Computed values

Q: What does r²SCAN give for Ir4Mn (No. 87)?
A: The total magnetic moment per atom is 0.00 μB per atom.

Task: estimate the r²SCAN result for a (0001)-oriented surface of rhombohedral elemental bismuth.
Answer: WF 4.05 eV
In the lab, Bi (R-3m) shows a work function of 4.35 eV (polycrystal).

Task: estimate the r2SCAN+rVV10 result for CuInSnS4 (P4122).
Answer: heat of formation -0.62 eV atom⁻¹

Q: What does RPA, on RPBE's structures give for a (100)-oriented surface of florenskyite (FeTiP) (sites: 1)?
A: The adsorption energy ΔE_ads of H at the random-phase approximation (RPA) level is -1.02 eV.

Task: estimate the r²SCAN result for SnZn12Mg3S16 (No. 217) (non-spin-polarized).
Answer: mass density 3.70 g/cm3 and E_coh per atom 3.29 eV atom⁻¹

Q: What does r2SCAN+rVV10 give for MoGaO2 (No. 13)?
A: The average volume per atom is 11.3 Å3/atom.

Q: What does HSE06 give for pyrochlore thulium stannate (remark: 4f levels left out)?
A: The calculated Eg is 4.56 eV.

Q: What does r²SCAN give for a (101)-oriented surface of NiCaGe (No. 62) (non-spin-polarized)?
A: The surface formation energy is 0.68 J/m^2.

Q: What does r²SCAN give for InNi2Y2 (No. 127)?
A: The shear modulus G is 39 GPa and the tensile modulus is 101 GPa.

Task: estimate the r²SCAN result for αII-oxovanadium(V) phosphate.
Answer: heat of formation -2.43 eV atom⁻¹
Experiment gives VO(PO4) (phase not stated) a formation enthalpy of -1658.5 kJ/mol (298 K).

Task: estimate the r²SCAN result for a (110)-oriented surface of MgGe2O5 (No. 63).
Answer: surface formation energy 0.84 J/m^2

Q: What does r²SCAN give for Cu3YLa (No. 63)?
A: The average volume per atom is 20.9 Å3/atom.

Q: What does r²SCAN give for the (010) surface of Cu2SnSe2S (Cc)?
A: The surface formation energy is 0.39 J/m^2.

Q: What does r²SCAN give for a (100)-oriented surface of Ga7InMg16Ag8Te32 (No. 121)?
A: The surface formation energy is 0.87 J/m^2.

Task: estimate the r2SCANh result for LiSr3Zr4As8O32 (No. 1).
Answer: calculated Eg 1.82 eV

Task: estimate the r²SCAN result for a (100)-oriented surface of titanium(II) oxide (TiO) (No. 225).
Answer: surface formation energy 0.89 J/m^2

Q: What does r2SCAN+rVV10 give for InTi2C MAX phase?
A: The average volume per atom is 14.9 Å3/atom.

Task: estimate the r2SCAN+rVV10 result for BiGaTeO6 (P312).
Answer: heat of formation -1.55 eV atom⁻¹

Q: What does r²SCAN give for K10O3I4 (No. 139)?
A: The self-trapped hole level depth is 0.89 eV and the self-trapped hole (STH) binding energy is 0.374 eV.

Q: What does r²SCAN give for Mg15Zn16SnS32 (I-4m2)?
A: The electronic dielectric permittivity εel (r2SCAN meta-GGA) is 4.72.

Q: What does r2SCAN+rVV10 give for a neutral Tl vacancy in TlGaTe2 (I4/mcm)?
A: The change in net spin moment caused by a single vacancy is 0.00 Bohr magnetons.

Q: What does HSE06 give for GaTiTaO6 (P42nm)?
A: The electronic contribution to the dielectric constant is 4.95, the minimum optical phonon frequency at q = 0 is -19 cm⁻¹ and the highest optical phonon frequency for q → 0 including the nonanalytic term is 862 cm⁻¹.

Q: What does PBEsol give for GaZr4C2 (No. 63)?
A: The shear modulus G is 101 GPa and the tensile modulus is 250 GPa.

Q: What does r2SCANh give for Cd8OsGe7P16 (No. 82)?
A: The mass density is 4.89 g/cm3 and the energy relative to competing phases is 73 meV per atom.